compound	symmetry	method	remark	Fe5Sb4–Fe5As4 mixing energy (Imm2 endmembers as reference) [meV per atom]
orthorhombic Fe5SbAs3	Imm2	DFT-HSE06	doubtful: it includes the strain energy of another functional's geometry	29.59